crystal & system & method & remark & reactant-state energy relative to the separated neutral dangling bond, H$_2$ gas molecule and hole at the top of the Si$_{0.5}$Ge$_{0.5}$ valence band [eV] & final-state energy relative to the isolated neutral dangling bond, gas-phase H$_2$ and a hole at the Si$_{0.5}$Ge$_{0.5}$ VBM [eV] \\
\hline
Si dangling bond with one back bond each to Ge, O and Si near the SiO$_2$/Si$_{0.5}$Ge$_{0.5}$(001) interface (Si$_{0.5}$Ge$_{0.5}$ strained to Si) & 0.7 Å into the Si0.5Ge0.5 from interface 2, total charge +1, reaction: among the atoms of Si-H + H on an anion, a step that breaks O-H and forms H-H & DFT-HSE06 & one path at one site in one model; the H2 is bound to the site; this method missed its lab check & 0.28 & 0.43 \\